Q: What does DFT (PBE) give for Ge_As in rock-salt tin arsenide (on 1 of 16 sublattice sites)?
A: The ΔE_sub is 0.48 eV.

Q: What does DFT (r2SCAN) give for Cl_Te in trigonal CdZn3S3Te (P3m1) (on 1 of 4 sublattice sites)?
A: The ΔE_sub is 0.29 eV.

Task: estimate the DFT (r2SCAN) result for Nb_Ti in lanthanum dititanate pyrochlore (on 1 of 8 sublattice sites) (remark: doubtful: it includes the strain energy of another functional's geometry).
Answer: ΔE_sub 1.66 eV

Q: What does DFT (PBEsol) give for N_S (site 3 of 3) in trigonal ordered CdS0.75Se0.25 (P3m1) (on 1 of 12 sublattice sites)?
A: The ΔE_sub is 3.61 eV.

Task: estimate the PET-MAD-S 1.6+D3(BJ) (machine-learned potential) result for In_Sn (site 3 of 4) in triclinic ordered SnS0.75Se1.25 (P1) (on 1 of 8 sublattice sites).
Answer: ΔE_sub 0.16 eV

Task: estimate the SCAN result for As substituting for Si (10-fold site) in CoCuSi4 (R-3m) (under +4.5% of biaxial strain in the (0001) plane ({111} on the underlying cubic axes), 1 in 16) (remark: doubtful: it includes the strain energy of another functional's geometry).
Answer: ΔE_sub 0.31 eV

Q: What does DFT (PBE) give for Ni_Ag in trigonal LiAg2 (P-3m1) (on 1 of 18 sublattice sites) (remark: doubtful)?
A: The ΔE_sub is 0.78 eV.

Q: What does r2SCAN+rVV10+SOC give for Lu_La in rhombohedral RbLaS2 (R-3m) (on 1 of 7 sublattice sites)?
A: The ΔE_sub is 0.46 eV.

Task: estimate the DFT (r2SCAN) result for Zn_Co in CaF2-type cobalt disilicide (on 1 of 8 sublattice sites).
Answer: ΔE_sub 2.13 eV

Task: estimate the DFT (r2SCAN) result for a Rb-on-K substitution in α-KHF2 (I4/mcm, No. 140) (1-in-8 replacement).
Answer: ΔE_sub 0.10 eV

Task: estimate the DFT (PBEsol) result for Ga_Zn (10-fold site) in rhombohedral Lu2Zn17 (R-3m) (on 1 of 34 sublattice sites).
Answer: ΔE_sub 0.22 eV

Task: estimate the PET-OMat-S (machine-learned potential) result for Pb_Al in rhombohedral LaYAl2O6 (R32) (on 1 of 8 sublattice sites).
Answer: ΔE_sub 8.38 eV

Task: estimate the rVV10 result for O_C (site 1 of 2) in graphite (carbon) (P63/mmc) (on 1 of 36 sublattice sites).
Answer: ΔE_sub 2.88 eV

Q: What does MACE-MPA-0 (machine-learned potential) give for O_N in rhombohedral Sr2NCl (strontium nitride chloride) (R-3m) (on 1 of 7 sublattice sites)?
A: The ΔE_sub is -3.28 eV.

Task: estimate the DFT (r2SCAN) result for Zr_Bi in cubic K2BiNbO6 (Fm-3m) (on 1 of 4 sublattice sites).
Answer: ΔE_sub -7.27 eV

Q: What does PBEsol+D3 give for Pb substituting for In in a sheet of InGaSe2 (1 in 8) (remark: doubtful: it includes the strain energy of another functional's geometry)?
A: The ΔE_sub is 1.33 eV.

Task: estimate the rev-vdW-DF2 result for Ba_Sr in C15 SrPt2 (on 1 of 8 sublattice sites) (remark: doubtful: it includes the strain energy of another functional's geometry).
Answer: ΔE_sub 0.43 eV

Q: What does DFT (r2SCAN) give for Sb_S in monoclinic PtSSe (C2/m) (on 1 of 12 sublattice sites) (remark: doubtful: it includes the strain energy of another functional's geometry)?
A: The ΔE_sub is 0.09 eV.

Task: estimate the DFT (PBEsol) result for Al_Si (3-fold site) in rhombohedral Si2CGe (R3m) (on 1 of 14 sublattice sites).
Answer: ΔE_sub -1.52 eV

Task: estimate the DFT (PBE) result for Cl_O (site 3 of 3) in orthorhombic TiRu3O8 (Cmmm) (on 1 of 16 sublattice sites) (remark: doubtful: it includes the strain energy of another functional's geometry).
Answer: ΔE_sub 2.38 eV

Q: What does DFT (r2SCAN) give for Mg_In (site 2 of 2) in trigonal In5GaN6 (P31m) (on 1 of 15 sublattice sites)?
A: The ΔE_sub is -0.06 eV.

Task: estimate the DFT (PBE) result for V substituting for Nb in a sheet of NbWS4 (1 in 6) (remark: doubtful: it includes the strain energy of another functional's geometry).
Answer: ΔE_sub 0.65 eV

Task: estimate the PET-OMAD-S (machine-learned potential) result for B_Si in trigonal SnGeSi (P-3m1) (on 1 of 8 sublattice sites).
Answer: ΔE_sub 1.13 eV

Q: What does r2SCAN+SOC give for Hg_Sr in rock-salt strontium telluride (on 1 of 16 sublattice sites) (remark: doubtful: it includes the strain energy of another functional's geometry)?
A: The ΔE_sub is 4.85 eV.